We ran PBEsol on cleavage along the (111) plane of cobalt (No. 225) (cut across the 2.00 Å interlayer gap) and found that its unrelaxed E$_{sep}$ (opening δ = 1.05 Å) is 3.026 J m⁻², its unrelaxed E$_{sep}$ (opening δ = 1.4 Å) is 3.802 J m⁻², its unrelaxed E$_{sep}$ (opening δ = 1.9 Å) is 4.460 J m⁻², its unrelaxed E$_{sep}$ (opening δ = 2.6 Å) is 4.855 J m⁻², its unrelaxed E$_{sep}$ (opening δ = 3.6 Å) is 4.997 J m⁻² and its decohesion energy for complete rigid separation is 5.020 J m⁻².
When brittle cleavage along a (111) sheet of Nb solutes occupying Al lattice sites in aluminum (No. 225) (Γ_Nb = 3.63 nm⁻² (1 per 4 primitive 2D cells), cell charge q = 0, cleaved between atomic planes spaced by 2.30 Å) is calculated with r2SCAN, the unrelaxed E$_{sep}$ (opening δ = 2.2 Å) is 1.964 J m⁻² and the decohesion energy for complete rigid separation is 2.185 J m⁻².
When cleavage on the (111) plane of Pt (Fm-3m) (cut between atomic planes 2.27 Å apart) is calculated with r2SCAN (remark: a lower, probably false magnetic state was set aside), the unrelaxed E$_{sep}$ (opening δ = 1.4 Å) is 2.674 J m⁻², the unrelaxed E$_{sep}$ (opening δ = 1.9 Å) is 3.051 J m⁻², the unrelaxed E$_{sep}$ (opening δ = 2.6 Å) is 3.271 J m⁻², the unrelaxed E$_{sep}$ (opening δ = 3.6 Å) is 3.355 J m⁻² and the decohesion energy for complete rigid separation is 3.374 J m⁻².
We ran r2SCAN on cleavage on the (110) plane of RhAl (Pm-3m) (cut between atomic planes 2.10 Å apart, with Rh and Al outermost on both sides) and found that its unrelaxed E$_{sep}$ (opening δ = 1.05 Å) is 2.575 J m⁻², its unrelaxed E$_{sep}$ (opening δ = 1.4 Å) is 3.178 J m⁻², its unrelaxed E$_{sep}$ (opening δ = 1.9 Å) is 3.713 J m⁻², its unrelaxed E$_{sep}$ (opening δ = 2.6 Å) is 4.059 J m⁻², its unrelaxed E$_{sep}$ (opening δ = 3.6 Å) is 4.205 J m⁻² and its decohesion energy for complete rigid separation is 4.244 J m⁻².
We ran r2SCAN on cleavage along the (211) plane of zirconium carbide (No. 225) (a cut that shares one atomic plane's atoms between the two sides, with C outermost on one side and Zr on the other) (remark: r2SCAN probably overstates the clean faces' magnetism; this cut was chosen for its relaxed work, and a flat one may break fewer bonds) and found that its unrelaxed E$_{sep}$ (opening δ = 0.15 Å) is 0.192 J m⁻², its unrelaxed E$_{sep}$ (opening δ = 0.3 Å) is 0.676 J m⁻², its unrelaxed E$_{sep}$ (opening δ = 0.45 Å) is 1.342 J m⁻², its unrelaxed E$_{sep}$ (opening δ = 0.6 Å) is 2.102 J m⁻², its unrelaxed E$_{sep}$ (opening δ = 0.71 Å) is 2.684 J m⁻² and its unrelaxed E$_{sep}$ (opening δ = 0.8 Å) is 3.161 J m⁻².
When cleavage along the (110) plane of nickel monoaluminide (No. 221) (both surfaces Ni–Al terminated, initial interplanar distance 2.02 Å at the cleavage plane) is calculated with r2SCAN, the unrelaxed E$_{sep}$ (opening δ = 1.05 Å) is 2.336 J m⁻², the unrelaxed E$_{sep}$ (opening δ = 1.4 Å) is 2.925 J m⁻², the unrelaxed E$_{sep}$ (opening δ = 1.9 Å) is 3.372 J m⁻², the unrelaxed E$_{sep}$ (opening δ = 2.6 Å) is 3.603 J m⁻², the unrelaxed E$_{sep}$ (opening δ = 3.6 Å) is 3.710 J m⁻² and the decohesion energy for complete rigid separation is 3.740 J m⁻².
When cleavage along the (0001) plane of molybdenum disulfide (No. 194) (2H, S/S termination, interplanar spacing 3.10 Å at the cut) is calculated with r2SCAN+rVV10, the unrelaxed E$_{sep}$ (opening δ = 0.15 Å) is 0.008 J m⁻², the unrelaxed E$_{sep}$ (opening δ = 0.3 Å) is 0.026 J m⁻², the unrelaxed E$_{sep}$ (opening δ = 0.45 Å) is 0.051 J m⁻², the unrelaxed E$_{sep}$ (opening δ = 0.6 Å) is 0.078 J m⁻², the unrelaxed E$_{sep}$ (opening δ = 0.64 Å) is 0.085 J m⁻² and the unrelaxed E$_{sep}$ (opening δ = 0.8 Å) is 0.114 J m⁻².
We ran r2SCAN on (111) cleavage through a layer of interstitial H in germanium (No. 227) (Γ_H = 3.58 nm⁻² (1 per 2 primitive 2D cells), cell charge q = 0, cleaved between atomic planes spaced by 2.46 Å) and found that its decohesion energy for complete rigid separation is 1.269 J m⁻².
When cleavage on the (100) plane of Al3Sc (Pm-3m) (L12 structure, cut between atomic planes 2.04 Å apart, with Al and Sc outermost on one side and Al on the other) is calculated with r2SCAN, the unrelaxed E$_{sep}$ (opening δ = 1.05 Å) is 1.771 J m⁻², the unrelaxed E$_{sep}$ (opening δ = 1.4 Å) is 2.272 J m⁻², the unrelaxed E$_{sep}$ (opening δ = 1.9 Å) is 2.633 J m⁻², the unrelaxed E$_{sep}$ (opening δ = 2.6 Å) is 2.790 J m⁻², the unrelaxed E$_{sep}$ (opening δ = 3.6 Å) is 2.873 J m⁻² and the decohesion energy for complete rigid separation is 2.921 J m⁻².
When cleavage through a sheet of Be on Ru sites in the (0001) plane of Ru (P63/mmc) (3.95 Be per nm² or 1 per 4 primitive cells of the plane, neutral cell, cut between atomic planes 2.13 Å apart) is calculated with r2SCAN, the unrelaxed E$_{sep}$ (opening δ = 2.2 Å) is 4.896 J m⁻² and the decohesion energy for complete rigid separation is 5.371 J m⁻².
We ran r2SCAN on cleavage along the (111) plane of cadmium telluride (No. 216) (cleavage between adjacent Cd and Te planes spaced 2.84 Å apart) and found that its unrelaxed E$_{sep}$ (opening δ = 0.15 Å) is 0.035 J m⁻², its unrelaxed E$_{sep}$ (opening δ = 0.3 Å) is 0.117 J m⁻², its unrelaxed E$_{sep}$ (opening δ = 0.45 Å) is 0.225 J m⁻², its unrelaxed E$_{sep}$ (opening δ = 0.6 Å) is 0.343 J m⁻², its unrelaxed E$_{sep}$ (opening δ = 0.64 Å) is 0.375 J m⁻² and its unrelaxed E$_{sep}$ (opening δ = 0.8 Å) is 0.502 J m⁻².
When cleavage along the (110) plane of tantalum carbide (No. 225) (both surfaces Ta–C terminated, initial interplanar distance 1.58 Å at the cleavage plane) is calculated with r2SCAN (remark: r2SCAN probably overstates the clean faces' magnetism), the unrelaxed E$_{sep}$ (opening δ = 0.15 Å) is 0.232 J m⁻², the unrelaxed E$_{sep}$ (opening δ = 0.3 Å) is 0.793 J m⁻², the unrelaxed E$_{sep}$ (opening δ = 0.45 Å) is 1.528 J m⁻², the unrelaxed E$_{sep}$ (opening δ = 0.56 Å) is 2.110 J m⁻², the unrelaxed E$_{sep}$ (opening δ = 0.6 Å) is 2.324 J m⁻² and the unrelaxed E$_{sep}$ (opening δ = 0.8 Å) is 3.355 J m⁻².
When cleavage along the (100) plane of ruthenium aluminide (No. 221) (cleavage between adjacent Ru and Al planes spaced 1.49 Å apart) is calculated with r2SCAN (remark: r2SCAN probably overstates the clean faces' magnetism), the unrelaxed E$_{sep}$ (opening δ = 0.15 Å) is 0.137 J m⁻², the unrelaxed E$_{sep}$ (opening δ = 0.3 Å) is 0.488 J m⁻², the unrelaxed E$_{sep}$ (opening δ = 0.45 Å) is 0.950 J m⁻², the unrelaxed E$_{sep}$ (opening δ = 0.6 Å) is 1.484 J m⁻², the unrelaxed E$_{sep}$ (opening δ = 0.67 Å) is 1.743 J m⁻² and the unrelaxed E$_{sep}$ (opening δ = 0.8 Å) is 2.221 J m⁻².
We ran r2SCAN on cleavage along the (100) plane of molybdenum disilicide (No. 139) (C11b, Mo–Si/Mo–Si cleavage, interplanar distance 1.60 Å at the cut) and found that its unrelaxed E$_{sep}$ (opening δ = 0.15 Å) is 0.166 J m⁻², its unrelaxed E$_{sep}$ (opening δ = 0.3 Å) is 0.582 J m⁻², its unrelaxed E$_{sep}$ (opening δ = 0.45 Å) is 1.144 J m⁻², its unrelaxed E$_{sep}$ (opening δ = 0.6 Å) is 1.774 J m⁻², its unrelaxed E$_{sep}$ (opening δ = 0.8 Å) is 2.617 J m⁻² and its unrelaxed E$_{sep}$ (opening δ = 1.05 Å) is 3.537 J m⁻².
When cleavage on the (001) plane of In (I4/mmm) (body-centred tetragonal structure, cut between atomic planes 2.52 Å apart) is calculated with r2SCAN (remark: in r2SCAN the structure is unstable, or nearly so, even before it's strained), the unrelaxed E$_{sep}$ (opening δ = 1.05 Å) is 0.323 J m⁻², the unrelaxed E$_{sep}$ (opening δ = 1.4 Å) is 0.432 J m⁻², the unrelaxed E$_{sep}$ (opening δ = 1.9 Å) is 0.548 J m⁻², the unrelaxed E$_{sep}$ (opening δ = 2.6 Å) is 0.642 J m⁻², the unrelaxed E$_{sep}$ (opening δ = 3.6 Å) is 0.695 J m⁻² and the decohesion energy for complete rigid separation is 0.714 J m⁻².
When cleavage on the (110) plane of BN (F-43m) (cut between atomic planes 1.28 Å apart, with B and N outermost on both sides) is calculated with r2SCAN, the unrelaxed E$_{sep}$ (opening δ = 0.15 Å) is 0.479 J m⁻², the unrelaxed E$_{sep}$ (opening δ = 0.3 Å) is 1.569 J m⁻², the unrelaxed E$_{sep}$ (opening δ = 0.45 Å) is 2.896 J m⁻², the unrelaxed E$_{sep}$ (opening δ = 0.6 Å) is 4.234 J m⁻², the unrelaxed E$_{sep}$ (opening δ = 0.8 Å) is 5.818 J m⁻² and the unrelaxed E$_{sep}$ (opening δ = 1.05 Å) is 7.312 J m⁻².
We ran r2SCAN on cleavage along the (100) plane of diplatinum silicide (No. 139) (both surfaces Pt–Si terminated, initial interplanar distance 1.97 Å at the cleavage plane) and found that its unrelaxed E$_{sep}$ (opening δ = 1.4 Å) is 2.846 J m⁻², its unrelaxed E$_{sep}$ (opening δ = 1.9 Å) is 3.228 J m⁻², its unrelaxed E$_{sep}$ (opening δ = 2.6 Å) is 3.460 J m⁻², its unrelaxed E$_{sep}$ (opening δ = 3.6 Å) is 3.565 J m⁻² and its decohesion energy for complete rigid separation is 3.596 J m⁻².
We ran r2SCAN on brittle cleavage along a (10-10) sheet of P solutes occupying N lattice sites in aluminum nitride (No. 186) (hexagonal wurtzite, phosphorus sheet concentration 1.62 atoms per nm² or 1 for every 4 primitive 2D cells, uncharged cell, split between atomic planes spaced 1.79 Å, each surface exposing both Al and N) and found that its decohesion energy for complete rigid separation is 5.535 J m⁻².
We ran r2SCAN on cleavage through a sheet of Ge on Si sites in the (100) plane of Si (Fd-3m) (1.69 Ge per nm² or 1 per 4 primitive cells of the plane, neutral cell, cut between atomic planes 1.36 Å apart) and found that its unrelaxed E$_{sep}$ (opening δ = 2.2 Å) is 4.269 J m⁻² and its decohesion energy for complete rigid separation is 4.717 J m⁻².
We ran r2SCAN on cleavage along the (100) plane of IrAl (No. 221) (cleavage between adjacent Al and Ir planes spaced 1.50 Å apart) and found that its unrelaxed E$_{sep}$ (opening δ = 0.15 Å) is 0.184 J m⁻², its unrelaxed E$_{sep}$ (opening δ = 0.3 Å) is 0.587 J m⁻², its unrelaxed E$_{sep}$ (opening δ = 0.45 Å) is 1.108 J m⁻², its unrelaxed E$_{sep}$ (opening δ = 0.6 Å) is 1.661 J m⁻², its unrelaxed E$_{sep}$ (opening δ = 0.67 Å) is 1.921 J m⁻² and its unrelaxed E$_{sep}$ (opening δ = 0.8 Å) is 2.404 J m⁻².
When cleavage along the (110) plane of titanium dioxide (No. 136) (rutile-type, interlayer spacing 0.71 Å at the cleavage plane, O as the top layer of each surface) is calculated with r2SCAN, the unrelaxed E$_{sep}$ (opening δ = 1.4 Å) is 2.599 J m⁻², the unrelaxed E$_{sep}$ (opening δ = 1.9 Å) is 2.951 J m⁻², the unrelaxed E$_{sep}$ (opening δ = 2.6 Å) is 3.172 J m⁻², the unrelaxed E$_{sep}$ (opening δ = 3.6 Å) is 3.282 J m⁻² and the decohesion energy for complete rigid separation is 3.333 J m⁻².
When cleavage on the (111) plane of Cu (Fm-3m) (cut between atomic planes 2.06 Å apart) is calculated with r2SCAN, the unrelaxed E$_{sep}$ (opening δ = 0.15 Å) is 0.114 J m⁻², the unrelaxed E$_{sep}$ (opening δ = 0.3 Å) is 0.377 J m⁻², the unrelaxed E$_{sep}$ (opening δ = 0.45 Å) is 0.700 J m⁻², the unrelaxed E$_{sep}$ (opening δ = 0.6 Å) is 1.033 J m⁻², the unrelaxed E$_{sep}$ (opening δ = 0.8 Å) is 1.444 J m⁻² and the unrelaxed E$_{sep}$ (opening δ = 1.05 Å) is 1.876 J m⁻².
When cleavage along the (11-20) plane of silicon nitride (No. 176) (structure type: β-Si$_{3}$N$_{4}$, cut: atoms of one plane split between the two sides, termination: N on both) is calculated with r2SCAN (remark: this cut was chosen for its relaxed work, and a flat one may break fewer bonds), the unrelaxed E$_{sep}$ (opening δ = 1.4 Å) is 6.288 J m⁻², the unrelaxed E$_{sep}$ (opening δ = 1.9 Å) is 7.184 J m⁻², the unrelaxed E$_{sep}$ (opening δ = 2.6 Å) is 7.620 J m⁻², the unrelaxed E$_{sep}$ (opening δ = 3.6 Å) is 7.751 J m⁻² and the decohesion energy for complete rigid separation is 7.784 J m⁻².
When cleavage along the (100) plane of strontium titanate (No. 221) (cubic perovskite structure, cut between atomic planes 1.95 Å apart, with Sr and O outermost on one side and Ti and O on the other) is calculated with r2SCAN (remark: in r2SCAN the structure is unstable, or nearly so, even before it's strained), the unrelaxed E$_{sep}$ (opening δ = 0.15 Å) is 0.119 J m⁻², the unrelaxed E$_{sep}$ (opening δ = 0.3 Å) is 0.382 J m⁻², the unrelaxed E$_{sep}$ (opening δ = 0.45 Å) is 0.693 J m⁻², the unrelaxed E$_{sep}$ (opening δ = 0.6 Å) is 1.003 J m⁻², the unrelaxed E$_{sep}$ (opening δ = 0.8 Å) is 1.379 J m⁻² and the unrelaxed E$_{sep}$ (opening δ = 1.05 Å) is 1.762 J m⁻².
When cleavage along the (01-12) plane of bismuth (No. 166) (A7 lattice, split between adjacent planes of atoms spaced 3.07 Å apart) is calculated with r2SCAN, the unrelaxed E$_{sep}$ (opening δ = 0.15 Å) is 0.030 J m⁻², the unrelaxed E$_{sep}$ (opening δ = 0.3 Å) is 0.103 J m⁻², the unrelaxed E$_{sep}$ (opening δ = 0.45 Å) is 0.195 J m⁻², the unrelaxed E$_{sep}$ (opening δ = 0.55 Å) is 0.261 J m⁻², the unrelaxed E$_{sep}$ (opening δ = 0.6 Å) is 0.294 J m⁻² and the unrelaxed E$_{sep}$ (opening δ = 0.8 Å) is 0.421 J m⁻².
We ran PBEsol on brittle cleavage along a (110) sheet of Sn solutes occupying Fe lattice sites in iron (No. 229) (Γ_Sn = 4.55 nm⁻² (1 per 4 primitive 2D cells), cell charge q = 0, cleaved between atomic planes spaced by 1.97 Å) and found that its unrelaxed E$_{sep}$ (opening δ = 0.25 Å) is 0.392 J m⁻², its unrelaxed E$_{sep}$ (opening δ = 0.45 Å) is 1.001 J m⁻², its unrelaxed E$_{sep}$ (opening δ = 0.53 Å) is 1.267 J m⁻², its unrelaxed E$_{sep}$ (opening δ = 0.65 Å) is 1.664 J m⁻², its unrelaxed E$_{sep}$ (opening δ = 0.9 Å) is 2.427 J m⁻² and its unrelaxed E$_{sep}$ (opening δ = 1.4 Å) is 3.523 J m⁻².
We ran r2SCAN on cleavage through a sheet of interstitial H in the (110) plane of InP (F-43m) (4.05 H per nm² or 1 per primitive cell of the plane, neutral cell, cut between atomic planes 2.09 Å apart, with In and P outermost on both sides) and found that its unrelaxed E$_{sep}$ (opening δ = 2.2 Å) is 1.485 J m⁻² and its decohesion energy for complete rigid separation is 1.602 J m⁻².
We ran r2SCAN on cleavage on the (110) plane of WSi2 (I4/mmm) (C11b structure, cut between atomic planes 2.27 Å apart, with W and Si outermost on both sides) and found that its unrelaxed E$_{sep}$ (opening δ = 1.05 Å) is 3.268 J m⁻², its unrelaxed E$_{sep}$ (opening δ = 1.4 Å) is 4.083 J m⁻², its unrelaxed E$_{sep}$ (opening δ = 1.9 Å) is 4.684 J m⁻², its unrelaxed E$_{sep}$ (opening δ = 2.6 Å) is 4.985 J m⁻², its unrelaxed E$_{sep}$ (opening δ = 3.6 Å) is 5.124 J m⁻² and its decohesion energy for complete rigid separation is 5.174 J m⁻².
When cleavage along the (110) plane of magnesium oxide (No. 225) (both surfaces Mg–O terminated, initial interplanar distance 1.48 Å at the cleavage plane) is calculated with r2SCAN, the unrelaxed E$_{sep}$ (opening δ = 0.15 Å) is 0.163 J m⁻², the unrelaxed E$_{sep}$ (opening δ = 0.3 Å) is 0.552 J m⁻², the unrelaxed E$_{sep}$ (opening δ = 0.45 Å) is 1.056 J m⁻², the unrelaxed E$_{sep}$ (opening δ = 0.56 Å) is 1.453 J m⁻², the unrelaxed E$_{sep}$ (opening δ = 0.6 Å) is 1.597 J m⁻² and the unrelaxed E$_{sep}$ (opening δ = 0.8 Å) is 2.300 J m⁻².
When cleavage on the (010) plane of HfSi2 (Cmcm) (C49 structure, axes c < a < b, cut between atomic planes 1.55 Å apart, with Si outermost on both sides) is calculated with r2SCAN, the unrelaxed E$_{sep}$ (opening δ = 1.4 Å) is 3.021 J m⁻², the unrelaxed E$_{sep}$ (opening δ = 1.9 Å) is 3.457 J m⁻², the unrelaxed E$_{sep}$ (opening δ = 2.6 Å) is 3.678 J m⁻², the unrelaxed E$_{sep}$ (opening δ = 3.6 Å) is 3.776 J m⁻² and the decohesion energy for complete rigid separation is 3.818 J m⁻².
When cleavage along the (110) plane of titanium carbide (No. 225) (both surfaces Ti–C terminated, initial interplanar distance 1.53 Å at the cleavage plane) is calculated with r2SCAN, the unrelaxed E$_{sep}$ (opening δ = 0.15 Å) is 0.237 J m⁻², the unrelaxed E$_{sep}$ (opening δ = 0.3 Å) is 0.809 J m⁻², the unrelaxed E$_{sep}$ (opening δ = 0.45 Å) is 1.556 J m⁻², the unrelaxed E$_{sep}$ (opening δ = 0.6 Å) is 2.366 J m⁻², the unrelaxed E$_{sep}$ (opening δ = 0.8 Å) is 3.427 J m⁻² and the unrelaxed E$_{sep}$ (opening δ = 1.05 Å) is 4.616 J m⁻².
We ran r2SCAN on cleavage along the (110) plane of ruthenium monosilicide (No. 221) (both surfaces Ru–Si terminated, initial interplanar distance 2.06 Å at the cleavage plane) and found that its unrelaxed E$_{sep}$ (opening δ = 0.15 Å) is 0.166 J m⁻², its unrelaxed E$_{sep}$ (opening δ = 0.3 Å) is 0.551 J m⁻², its unrelaxed E$_{sep}$ (opening δ = 0.37 Å) is 0.765 J m⁻², its unrelaxed E$_{sep}$ (opening δ = 0.45 Å) is 1.011 J m⁻², its unrelaxed E$_{sep}$ (opening δ = 0.6 Å) is 1.435 J m⁻² and its unrelaxed E$_{sep}$ (opening δ = 0.8 Å) is 1.907 J m⁻².